Task: estimate the r2SCAN ΔSCF result for a Ta atom (bonded to 5 N at 2.22 to 2.29 Å; 4.5 Å into the electrode from the electrode's outer plane) in a stack of amorphous HfO₂ film with TaN(001) top and bottom electrodes and 4.8 × 10¹⁴ cm⁻² of extra oxygen (remark: atoms' shifts narrowly missed their lab check; one small model of the interface; the stack has a lower, rebuilt form).
Answer: difference of the Ta 4f binding energy from that of gaseous TaF5 (the solid's counted from the Fermi level, and the gas's from the vacuum level) -12.14 eV and core-level Ta 4f binding-energy shift (relative to the mean line inside the electrode) -0.28 eV